Calculated properties

Formula & Space group & experiment & Functional & Modulus of rigidity [GPa] & E [GPa] \\
\hline
RbLiS & P4/nmm, no. 129 & - & GGA-PBE & 15 & 38 \\
LiNbIrIn & F-43m & - & r²SCAN & 76 & 198 \\
perovskite-type RbNbO3 & Amm2 & - & r²SCAN & 41 & 108 \\
LiTlSnF$_6$ & P312, no. 149 & - & r²SCAN+rVV10 & 12 & 33 \\
TiRe$_2$Al & Fm-3m, no. 225 & - & r²SCAN & 61 & 169 \\
RaCdTl & P6$_3$/mmc, no. 194 & - & r²SCAN & 15 & 38 \\
KMg4Ge2Sb & P4/mmm & - & r²SCAN & 34 & 81 \\
Y$_2$RuPtGa$_2$ & Pmn2$_1$, no. 31 & - & GGA-PBE & 29.2 & 81 \\
rubidium triborate & P2$_1$2$_1$2$_1$, no. 19 & - & r²SCAN+rVV10 & 21 & 50 \\
rock-salt manganese(II) oxide & Fm-3m, no. 225 & shear modulus = 66 GPa (cubic, polycrystal, 293 K), Young's modulus = 176 GPa (polycrystal, 298 K) & r²SCAN & 62 & 165 \\
cubic K$_2$NaYF$_6$ & - & - & r²SCAN & 21.1 & 54 \\
SrRu2B2 & Fddd & - & r²SCAN & 48 & 132 \\
TiPt2Zn & I4/mmm & - & r²SCAN & 85 & 225 \\
Mg$_2$In$_5$Ga & P4/mmm, no. 123 & - & GGA-PBE & 7 & 20 \\
sodium hydrogen selenide & P3$_1$12, no. 151 & - & r²SCAN & 5.8 & 16 \\
W$_3$ReB$_4$ & Pmm2, no. 25 & - & r²SCAN & 173.8 & 449 \\